We ran phonons at Γ and the response to a field (r2SCAN) on Ag2 Al1 Ga1 S4 (I-4, no. 82) and found that its εs (AMSET input) is 8.3 and its effective polar optical phonon energy ħω_po is 39 meV. When stannite Cu2CdSiTe4 (I-42m, no. 121) (temperature: 600, carriers: electrons, doping: 19) is calculated with phonons at Γ and the response to a field (r2SCAN+rVV10), the εs (AMSET input) is 12.5 and the effective polar optical phonon energy ħω_po is 20 meV. When BaBAsO5 (P3121) is calculated with phonons at Γ and the response to a field (r2SCAN), the εs (AMSET input) is 8.6 and the effective polar optical phonon energy ħω_po is 43 meV. We ran phonons at Γ and the response to a field (r2SCAN+rVV10) on trigonal Te (P3121) and found that its εs (AMSET input) is 43.4 and its effective polar optical phonon energy ħω_po is 13 meV. We ran phonons at Γ and the response to a field (r2SCAN) on RaNb8O14 (Pbam) and found that its εs (AMSET input) is 36.1 and its effective polar optical phonon energy ħω_po is 56 meV. When Be4 Se1 Te3 (P-4m2, no. 115) is calculated with phonons at Γ and the response to a field (r2SCAN+rVV10), the εs (AMSET input) is 8.1 and the effective polar optical phonon energy ħω_po is 61 meV. We ran phonons at Γ and the response to a field (r2SCAN+rVV10) on Li2PbGeS4 (I-42m) and found that its εs (AMSET input) is 66.0 and its effective polar optical phonon energy ħω_po is 20 meV. When β-Ga2O3 is calculated with phonons at Γ and the response to a field (r2SCAN), the εs (AMSET input) is 10.9 and the effective polar optical phonon energy ħω_po is 71 meV.